Computed values

compound	space group	system	method	remark	result
TaPt12In3	P4/mmm	Ge substituting for In (site 1 of 2), 1 in 6	r²SCAN+SOC	-	density of electronic states g(E) within roughly 0.4 eV on either side of the Fermi level 0.423 states/eV per atom
Sr6Ru3O14	P3	-	PBEsol	not the ground state; doubtful: two programs disagree under PBEsol	density of electronic states g(E) within roughly 0.4 eV on either side of the Fermi level 0.365 states/eV per atom; spin polarization near the Fermi level -29.98 %
SrPtPd2As	C2/m	Ca substituting for Sr, 1 in 6	r²SCAN+SOC	-	density of electronic states g(E) within roughly 0.4 eV on either side of the Fermi level 0.444 states/eV per atom
pyrite-type ruthenia	-	substitutional yttrium on the ruthenium site (Y$_{Ru}$), substitution level 1/8	HSE06	-	density of electronic states g(E) within roughly 0.4 eV on either side of the Fermi level 0.282 states/eV per atom
orthorhombic Fe$_{2}$Cu$_{2}$Ba$_{3}$O$_{5}$Se$_{2}$	Fmmm	substitutional magnesium on the copper site (Mg$_{Cu}$), substitution level 1/4	PBEsol	not the ground state; doubtful: it relaxed to a cell whose proportions differ from the given one's by over 8%	density of electronic states g(E) within roughly 0.4 eV on either side of the Fermi level 0.301 states/eV per atom; spin polarization near the Fermi level -45.77 %; net spin magnetisation per cell 16.05 μ_B; largest atomic spin magnetic moment 3.167 μ_B
cubic In-Sn-Bi compound InSnBi	F$\bar{4}$3m	-	WC	doubtful	density of electronic states g(E) within roughly 0.4 eV on either side of the Fermi level 0.285 states/eV per atom
LaNbPO	P4/nmm	N substituting for O, 1 in 8	HSE06	-	density of electronic states g(E) within roughly 0.4 eV on either side of the Fermi level 0.307 states/eV per atom
orthorhombic Sc-Li-Al-Ga compound Sc$_{4}$Li$_{2}$AlGa$_{3}$	Amm2	-	WC	-	density of electronic states g(E) within roughly 0.4 eV on either side of the Fermi level 0.758 states/eV per atom
orthorhombic Ba-Zn-Ga compound BaZn$_{2}$Ga$_{5}$	Immm	-	r2SCAN	-	density of electronic states g(E) within roughly 0.4 eV on either side of the Fermi level 0.252 states/eV per atom
Sr2Pd3P3	Immm	-	AM05	-	density of electronic states g(E) within roughly 0.4 eV on either side of the Fermi level 0.378 states/eV per atom
tetragonal Ni-Au-In compound NiAuIn$_{4}$	P4/mmm	neutral interstitial hydrogen (H$_{i}$), cell size N$_{atoms}$ = 24	GAM	-	density of electronic states g(E) within roughly 0.4 eV on either side of the Fermi level 0.363 states/eV per atom
Ti5TaRu6	Immm	-	r²SCAN+rVV10	doubtful: the average over energy may be far from the value at the Fermi level itself, and can even change the other way	density of electronic states g(E) within roughly 0.4 eV on either side of the Fermi level 0.374 states/eV per atom
Ta2NbRu4Co5	Pm	neutral Ru vacancy (next to 6 Co, 1 Nb, 2 Ru and 3 Ta), 24-atom cell	HSE06	-	density of electronic states g(E) within roughly 0.4 eV on either side of the Fermi level 0.630 states/eV per atom
trigonal Au-Cu-Sn compound Au$_{5}$Cu$_{3}$Sn$_{8}$	P$\bar{3}$m1	substitutional bismuth on the tin site (Bi$_{Sn}$) (site 4 of 4), substitution level 1/24	HISS	-	density of electronic states g(E) within roughly 0.4 eV on either side of the Fermi level 0.291 states/eV per atom
trigonal Ti$_{3}$S$_{5}$Te	P3m1	substitutional antimony on the tellurium site (Sb$_{Te}$), substitution level 1/4	r²SCAN+D3(BJ)	-	density of electronic states g(E) within roughly 0.4 eV on either side of the Fermi level 0.347 states/eV per atom
orthorhombic Ag-Au-Sn compound Ag$_{2}$Au$_{6}$Sn	Imm2	-	SCAN	-	density of electronic states g(E) within roughly 0.4 eV on either side of the Fermi level 0.296 states/eV per atom
tetragonal Mg$_{2}$Sr$_{2}$SiGe	P4mm	neutral vacant magnesium site (Va$_{Mg}$), cell size N$_{atoms}$ = 24	r2SCAN	-	density of electronic states g(E) within roughly 0.4 eV on either side of the Fermi level 0.325 states/eV per atom
orthorhombic Ca-Mg-Sc-Ru compound Ca$_{2}$Mg$_{25}$Sc$_{18}$Ru$_{9}$	Cmmm	pair arrangement: intermediate	r2SCAN	-	density of electronic states g(E) within roughly 0.4 eV on either side of the Fermi level 0.432 states/eV per atom
orthorhombic Ca-Ir-Sn compound CaIr$_{2}$Sn$_{2}$	Cmme	-	optB88-vdW	-	density of electronic states g(E) within roughly 0.4 eV on either side of the Fermi level 0.480 states/eV per atom
Hf2Pd3In	P-3m1	-	HSE06	-	density of electronic states g(E) within roughly 0.4 eV on either side of the Fermi level 0.466 states/eV per atom
B2 RuAl	#221	Bi dopant on an Al site, 1 in 16	PBEsol	-	density of electronic states g(E) within roughly 0.4 eV on either side of the Fermi level 0.722 states/eV per atom
tetragonal magnesium platinum aluminum silicide (Mg$_{2}$Pt$_{4}$AlSi$_{3}$)	P$\bar{4}$m2	neutral aluminum-on-magnesium antisite defect (Al$_{Mg}$), cell size N$_{atoms}$ = 40	LDA	-	density of electronic states g(E) within roughly 0.4 eV on either side of the Fermi level 0.406 states/eV per atom
monoclinic Sc$_{3}$PTe	P2$_{1}$/m	substitutional selenium on the tellurium site (Se$_{Te}$), substitution level 1/6	mBEEF	-	density of electronic states g(E) within roughly 0.4 eV on either side of the Fermi level 0.721 states/eV per atom
monoclinic Ca-Mg-Ag compound Ca$_{3}$Mg$_{7}$Ag$_{4}$	C2/m	-	r²SCAN-L	-	density of electronic states g(E) within roughly 0.4 eV on either side of the Fermi level 0.531 states/eV per atom